DFT results

sodium indate [R-3m], uniaxially strained by -1.6% along [1-100] by MS-B86bl => energy difference ΔE with respect to the unstrained lattice 2.108 meV per atom, applied uniaxial stress (σ > 0 for tension) -2.982 GPa
brookite titanium(IV) oxide, under biaxial strain of +1.5% in the (001) plane, other dimensions fixed by CHGNet 0.3.0 (machine-learned potential) => energy difference ΔE with respect to the unstrained lattice 5.632 meV per atom, average in-plane stress (tensile positive) 5.509 GPa
Cd4SSe3TeZn [C2], uniaxially strained by +0.8% along [010] by Stillinger-Weber (force field) => energy difference ΔE with respect to the unstrained lattice 0.342 meV per atom, applied uniaxial stress (σ > 0 for tension) 0.512 GPa
AsBr2Pb4Sb [I-4m2], under biaxial strain of +4.5% in the (001) plane by MS0 => energy difference ΔE with respect to the unstrained lattice 32.08 meV per atom, average in-plane stress (tensile positive) 3.292 GPa